Bi2Cu2O2TeS (P4mm), (101) surface, ending in S over Cu | r2SCAN | work function 4.3 eV
(0001) MnNb4S8 surface (P6_3/mmc, No. 194), top layer half a layer of Mn, then 4 S | r2SCAN | outer atoms move out from slab middle (Mn) -0.33 Å